formula; symmetry; system; functional; remark; isotropic ¹¹⁵In hyperfine coupling a [MHz]; axial ¹¹⁵In hyperfine coupling b (A∥ = a + 2b) [MHz]
monoclinic hafnium(IV) oxide; #14; In–Sc complex (InHf–ScHf), charge -1, spin 1/2, about C1 symmetry, nucleus: In with 7 O at 2.10 to 2.40 Å, part of the defect, 2.4 Å from the atom with the most spin; r2SCAN on HSE06 geometries; "a lower, rearranged state exists; the isotropic part lacks core polarization"; -145; 3.48
bixbyite diindium trioxide; #206; vanadium at the In position, charge +1, spin 1/2, on the In site with 6 O at a mean 2.19 Å, about C2 symmetry, nucleus: In with 6 O at 2.11 to 2.38 Å, 3.39 Å from the atom with the most spin, mean of 2 alike; HSE06; the isotropic part lacks core polarization; 23.5; 0.54